First-principles data

rev-vdW-DF2//r2SCAN+rVV10 gives the etch step (*O)3SiF + H(g) → (*O)2SiHF + *O• (H• breaking the Si-O back bond, from the Si side) on a-SiO2 with 4.1 F/nm² (one Si at the site coordinated before the step to F at 1.56 Å and O at 1.61, 1.62 and 1.63 Å, 1.45 nm² simulation cell) (remark: r2SCAN+rVV10 missed its lab check on barriers; one patch of a glass that a learned potential made; one site of one small amorphous model; semilocal DFT tends to lower or remove radicals' barriers; the surface is metastable, as it has a lower form) a reaction barrier with respect to the adsorbed reactant of 1.93 eV, a ΔE_TS (relative to the separated reactants) of 1.85 eV, a transition-state energy relative to the final state, E_TS − E_FS of 1.03 eV and a maximum energy climb along the reaction path, from any state to a later one of 1.93 eV.